First-principles data

Within DFT-PBEsol, ordered Mg0.75Zn0.25O (space group No. 187) (under biaxial strain of +1.5% in the (0001) plane) is found to have a mean atomic volume of 11.3 A^3/atom.
Bi3Ga4Sb (space group No. 215) was studied in DFT-PBEsol, where its mean atomic volume equals 30.9 A^3/atom.